formula & symmetry & case & functional & remark & ΔE_sub [eV] \\
\hline
Na2Ge3P3 & P-1 & point defect Ca_Na (12-fold site), 1 of 8 replaced & GGA-PBEsol & - & -0.47 \\
UV2 & Fd-3m & point defect La_U, 1 of 8 replaced & r2SCAN-L & doubtful: it includes the strain energy of another functional's geometry & 1.49 \\